According to ωB97M(2) with measured sublimation enthalpies and rev-vdW-DF2's formation energy of the solid, the reaction Ni(EtCp)2(g) + 2 SiH3N(CH3)2(g) → NiSi2(s) + 2 cyclo[C(CHCH3)CHCHCHCH](g) + 2 HN(CH3)2(g) + 3 H2(g) (remark: the same calculation in ωB97M-V missed its lab check) has a ΔH_298K for the reaction of 1.75 eV. At the r²SCAN ΔSCF on r²SCAN+rVV10 geometries level, a Cl atom (bonded to Si, and to Ir of the surface) of intact adsorbed SiMe2Cl2 on Ir(111), with a quarter layer of O in fcc hollows (2×2) (coverage 0.98 per nm²) (remark: its lab check passed, but had no case like this; at best metastable, as a reacted form is lower) shows a Cl 2p3/2 BE (vs. E<sub>F</sub>, one-point calibration to experiment) of 199.28 eV. At the PBE0-D3(BJ)/SMD//B3LYP-D4 level, the Si-O bond of Si(OH)<sub>3</sub>-OC(O)CH<sub>3</sub> (model cluster of deposited SiO<sub>2</sub>) cleaved in water by the OH⁻ ion (3 further explicit waters, etchant at 1 mol/L, an alternative to the lowest path found, associative path) (remark: this method missed its lab check) shows a ΔG‡ at 25 °C (maximum rise in G from the reactants or any prior minimum) of 58.7 kJ/mol. At the DFT-r2SCAN level, the Mn-Cl pair (Mn on Cu's site and Cl on Cu's site) in Cu in Fm-3m (108-site supercell, 3.74 Å apart, on lattice sites 3.57 Å apart, sharing 4 host neighbours) shows a change in relaxation volume upon pair formation of 0.2 Å³, a maximum host-atom displacement of 0.10 angstrom, a Bader charge on Mn of 0.71 e, a shortest manganese-copper distance of 2.55 angstrom, an off-center displacement of Mn of 0.03 angstrom and a Bader charge on Cl of -0.60 e. According to RPBE on r²SCAN+rVV10 geometries, t-PbZr<sub>0.5</sub>Ti<sub>0.5</sub>O<sub>3</sub>(001) (space group P4mm) between VN(001) electrodes in short circuit (17 cation planes thick, ending in PbO, ordered alloy, rock-salt VN strained to fit the film, abrupt single-domain model) (remark: the same calculation in HSE06 missed its lab check; carriers spilled into the film in r2SCAN+rVV10, so barriers and fields reflect a pinned band edge, not the interface) has an electron barrier height for polarization directed away from the interface of -0.13 eV, an n-type Schottky barrier with polarisation pointing towards the interface of 0.43 eV, a hole Schottky barrier height with polarization pointing away from the interface of 2.61 eV and a depth of the valence-band maximum below the electrode Fermi level (P toward the interface) of 2.05 eV. At the HISS level, Ga substituting for Al near the interface of Al<sub>2</sub>O<sub>3</sub> on GaN(0001) (1.7 Å into the amorphous Al2O3 from interface 1, the Ga face, (0001), of GaN against Al2O3, at a site bonded to 5 O, Fermi level at the VBM of GaN, against α-Ga and fcc Al) (remark: one site in one model; includes a wider rearrangement of the stack; a hybrid's energy for a metal is a doubtful reference; not checked against measurements) shows a formation energy (q = 0) of 2.61 eV. At the LAK on r²SCAN geometries level, a Ga atom (bonded to 4 O at 1.83 to 1.92 Å) (the lower in coupling of 2 such) in indium gallium oxide (amorphous, 1 In per 1 Ga) (defect-free, quenched sample 7) (remark: such values missed their lab check; a learned potential made the glass) shows a NQCC C_Q for Ga-71 of 16.2 MHz. At the DFT-r2SCAN level, a Zn atom (bonded to 4 O; 3.37 Å from the defect) at an O vacancy (charge +2; the missing O was bonded to 2 In and 2 Zn; nearest metals Zn at 2.2 Å, Zn at 2.2 Å, Ga at 2.7 Å, In at 2.8 Å and In at 2.9 Å) in amorphous mixed oxide of indium, gallium and zinc in the atomic proportions 1:1:4 (remark: such values missed their lab check; a learned potential made the glass) shows a ⁶⁷Zn quadrupolar coupling constant C_Q of 37.2 MHz and an asymmetry parameter of the nuclear quadrupole interaction of 0.47. According to rev-vdW-DF2//r²SCAN+rVV10, the etch step (*O)3Si(OH) + HF(g) + HF(g) → (*O)2SiF(OH) + *OH + HF(g) (HF breaking the Si-O back bond, with a second HF as the proton's relay) on low quartz SiO<sub>2</sub>(10-10) with 7.6 vicinal silanols per square nanometre (1.31 nm² cell) (remark: not checked against measurements) has an E<sub>coads</sub> (both molecules before reaction, negative when bound) of -1.10 eV, an overall reaction energy (isolated reactants to isolated products) of 1.46 eV, a rxn energy (sep. reactants → sep. products, best site found) of -0.36 eV and an E(adsorbed products) − E(separated reactants) of 0.70 eV. At the LAK on r²SCAN geometries level, an In atom (bonded to 6 O at 2.09 to 2.36 Å) (the lower in coupling of 2 such) in amorphous mixed oxide of indium, gallium and zinc in the atomic proportions 3:2:1 (defect-free, quenched sample 5) (remark: such values missed their lab check, which had only other elements; a learned potential made the glass) shows a QCC C_Q for In-115 of -246 MHz. According to DFT-HSE06, a Ni<sub>Zr</sub> center in monoclinic zirconia in P2<sub>1</sub>/c (net spin 1 μB at charge +1 and 2 μB at charge 0) (remark: the same atoms are lower as another defect; the host also self-traps holes; such barriers missed their lab check, and real ones can be far lower) has a classical thermal barrier for hole capture from the 1D configuration-coordinate model, starting charge state 0 of 0.04 eV and a non-radiative hole-capture barrier by Marcus theory, starting from charge state 0 of 0.04 eV. According to rev-vdW-DF2, Ti(CH2)(CH3)Cp2 adsorbed on Si/Ti-terminated Ti5Si3(0001) (remark: a bond is so stretched that an adsorbate may be little more than its pieces; the program warned about an electronic state; an adsorbate's ring lies on the surface, and has nearly left its metal) has a nearest surface Si distance from adsorbate Ti of 2.56 angstrom, a d<sub>min</sub>(Ti_ads-Ti_surf) of 2.79 angstrom, a nearest surface Si distance from adsorbate C of 1.94 angstrom, a nearest surface Ti distance from adsorbate C of 2.06 angstrom, a nearest surface Ti distance from adsorbate H of 2.05 angstrom and a longest intra-adsorbate Ti-C bond length of 2.65 angstrom. According to RPBE, Mg diffusion along the coincidence interface of Cu(111) with Ru(0001) (matched at 13:12 surface cells, rotated by 16.1°, Ru strained by -2.7% and -2.7%) (remark: the same calculation in r2SCAN missed its lab check; an idealized interface) has a Mg–V pair migration energy along [-101] (Cu sites) of 0.69 eV and a Mg–V pair migration energy along [1-21] (Cu sites) of 0.69 eV. At the HSE06 on r²SCAN+rVV10 geometries level, monoclinic (P21/c) HfO2 with Sr on 6.25% of the cation sites and Mo on 6.25% of the cation sites (stress-free, one quasi-random Hf28Sr2Mo2O64 cell) (remark: not checked against measurements) shows a computed band-gap energy (counting any defect levels) of 2.98 eV. At the RPBE on rescaled r²SCAN geometries level, an unsupported (111) film with a thickness of 1.39 nm, made of TiAl (titanium aluminide) in P4/mmm (indices of the four-atom cell, 6 atomic layers, 300 K, current along [11-2]) (remark: not checked against measurements; a lower magnetic state may have been missed) shows a Sharvin conductance per unit width of 7.80 G₀/nm, a ballistic conductance per unit cross-sectional area of 0.431 ×10¹⁵ S/m², a (G<sub>bal</sub>/A)/(G<sub>bal</sub>/A)_bulk of 0.540, a conductivity relative to bulk at the same constant relaxation time of 0.399 and a majority-spin fraction of the ballistic conductance of 59 %. At the r²SCAN+rVV10 level, the reaction SiH3* → SiH2* + H* (decomposition of an adsorbed fragment; the group's H moves to a surface Ge atom that is three or more bonds from its site, and its Si atom bonds to a surface Ge atom that is two bonds from its site) at the two atoms of one dimer (Ge-SiH3 and Sn-H) on otherwise clean Ge(001)-2×1 (2.56 nm² cell) (remark: not checked against measurements; a bare dimer is flat rather than buckled in some state) shows a net energy change on reaction, ΔE of 0.22 eV and a reaction energy to the product, at the best site found of -0.20 eV.